Hg6Sb3As (space group R-3m, no. 166)
functional: SevenNet-l3i5 (machine-learned potential)
C44: 3.58 GPa
ν_VRH: 0.451
polycrystalline longitudinal sound velocity: 2.173 km s⁻¹
transverse sound velocity vt of the polycrystalline aggregate: 0.648 km s⁻¹
Debye temperature derived from elastic moduli: 69.08 K

3C-SiC (space group F-43m, no. 216)
functional: DFT-PBEsol
bulk modulus B: 221 GPa
expt.: bulk modulus = 224 GPa (β (cubic))

Sr2HfNbO6 (space group P4/mmm, no. 123)
functional: TPSS
N(E) within ~0.2 eV of EF: 0.248 states/eV per atom

LiAsO3 (space group R-3c, no. 167)
functional: DFT (LDA)
calculated minimum direct band gap: 2.332 eV

Al2Ga2PAs3 (space group Cm, no. 8)
functional: DFT-PBEsol
volumetric mass density: 4.209 g/cm3
mean nearest-neighbor separation: 2.411 Å
lattice parameter a: 13.17 Å
unit cell dimension b: 3.971 Å
c: 6.880 Å
conventional-cell β: 100.0 degrees

TaTi2PtSi4 (space group Pmmm)
functional: PBE+SOC
calculated bandgap energy: 0.00 eV

YSc4Al2N7 (space group I4mm, no. 107), under biaxial strain of -2.4% in the (100) plane
functional: SevenNet-l3i5 (machine-learned potential)
strain energy: 15.77 meV/atom
average in-plane stress (tensile positive): -9.847 GPa

HfSe2, free-standing 2D crystal
functional: DFT-PBE
calculated minimum direct band gap: 1.519 eV